Simulation summary

We ran PBE0-D3(BJ) on the gas-phase reaction LaCp2(NCO) → LaCp2 + NCO and found that its length of the La-N bond to the dissociating ligand before dissociation is 2.331 angstrom, its total Wiberg-Mayer bond order to the leaving ligand is 0.73, its relaxed force constant of the breaking bond is 162 N/m, its sum of Bader atomic charges over the leaving ligand in the reactant is -0.79 e and its vertical electronic dissociation energy (unrelaxed fragments) is 514 kJ mol⁻¹.

We ran PBE0-D3(BJ) on the gas-phase reaction La(nacnac)3 → La(nacnac)2 + nacnac (nacnac: N,N'-dimethyl-2,4-pentanediiminato) and found that its length of the La-N bond to the dissociating ligand before dissociation is 2.527 angstrom, its total Wiberg-Mayer bond order to the leaving ligand is 0.88, its sum of Bader atomic charges over the leaving ligand in the reactant is -0.74 e and its vertical electronic dissociation energy (unrelaxed fragments) is 502 kJ mol⁻¹.